Formula & Symmetry & System & Functional & Remark & Result & expt. \\
\hline
Mo$_2$Rh$_3$ & I4/mmm, no. 139 & - & PET-OMat-S (machine-learned potential) & - & formation energy per atom 0.06 eV/atom & - \\
Ge$_4$Hf$_3$Pd$_4$Zr & Cm, no. 8 & -0.5% uniaxial strain along [100] & r2SCAN & - & atomic volume 17.5 Å³ per atom & - \\
HfNb$_3$O$_8$ & Pmmm, no. 47 & +2% uniaxial strain along [100], other dimensions held & PBEsol & - & electronic density of states near the Fermi level (within about 0.4 eV) 0.503 states/eV per atom; elastic strain energy 5.167 meV per atom; uniaxial tensile stress (negative in compression) 7.186 GPa & - \\
AsO$_8$Sc$_2$V & Amm2, no. 38 & +1.5% biaxial strain in the (001) plane & HSE06 & - & calculated energy band gap 4.93 eV & - \\
In5PAs4 & Imm2 & - & vdW-DF-cx & - & atomic volume 28.3 Å³ per atom & - \\
trigonal elemental selenium & P3$_1$21, no. 152 & +1.5% shear strain between [11-20] and [0001] & SCAN+rVV10 & doubtful: it relaxed to a cell whose proportions differ from the given one's by over 8% & directionally averaged hole effective mass (harmonic mean) 0.359 mₑ; median of the energy distribution of optical transitions 3.407 eV; elastic strain energy 0.454 meV per atom; tangential stress 0.322 GPa & unstrained Se (trigonal, P3121): hole mass 1.4 m_e (density-of-states) \\
CaSe$_2$Te & P4mm, no. 99 & - & PBEsol & - & wavenumber of the lowest-lying optical phonon at the Brillouin zone centre (negative if imaginary) 50.96 cm⁻¹ & - \\
CaGeZn & P6$_3$/mmc, no. 194 & - & HSE06 & - & formation energy per atom -0.56 eV/atom & - \\
C$_4$H$_{10}$S & P1, no. 1 & - & LDA & - & conduction-band effective mass 1.03 mₑ & - \\
Al$_2$LaLi$_3$ & P6/mmm, no. 191 & -0.5% uniaxial strain along [11-20] & r2SCAN & - & atomic volume 22.2 Å³ per atom & - \\
RuScZn$_5$ & P4/mmm, no. 123 & - & PBEsol & - & formation energy per atom -0.10 eV/atom & - \\
Sc2MnCuPb4 & Amm2 & - & PBEsol & - & D$_{calc}$ 9.912 g/cc; ⟨d$_{NN}$⟩ 2.827 Å; a-axis length 8.488 Å; unit-cell parameter b 3.384 Å; lattice constant c 12.10 Å; mean bond length between the Pb site and its 12 nearest neighbours 3.195 Å & - \\
Al$_2$Hf$_2$Ni$_3$Pd & P3m1, no. 156 & - & optPBE-vdW & doubtful: it includes the strain energy of another functional's geometry & formation energy per atom -0.67 eV/atom & - \\
AlCdRh$_4$TiZn & P4mm, no. 99 & +1% uniaxial strain along [001] & r2SCAN & - & a-axis length 4.289 Å; lattice constant c 12.49 Å; D$_{calc}$ 9.599 g/cc; ⟨d$_{NN}$⟩ 2.634 Å; minimum distance from Ti to its nearest neighbors 2.623 Å; maximum first-shell bond length around titanium 3.238 Å & - \\
CGeSiSn & I2$_1$2$_1$2$_1$, no. 24 & +2% uniaxial strain along [010] & PBEsol & - & elastic strain energy 3.018 meV per atom; uniaxial tensile stress (negative in compression) 2.801 GPa & - \\
Mn4C & Pm-3m & - & SevenNet-l3i5 (machine-learned potential) & - & wavenumber of the lowest-lying optical phonon at the Brillouin zone centre (negative if imaginary) 52.68 cm⁻¹ & - \\